DFT results

crystal, system, theory, remark, "scavenging energy to move this site's O into the electrode (negative if favourable) (on an inner site of the electrode's N in its middle plane, which is pushed towards the interface or into it) [eV]"
O vacancy in a TiN(001)/monoclinic ZrO₂(010)/TiN(001) stack, "2.0 Å from the outermost atomic plane of the electrode at interface 1, coordinated by 1 Ti and 2 Zr, 9.2×10¹³ cm⁻²", LAK, one site in one model; not checked against measurements, 7.63